Simulation summary

Q: What does HSE03 give for Nb3VSe10 [Pm]?
A: The calculated lowest direct band-gap energy E_dir is 0.232 eV.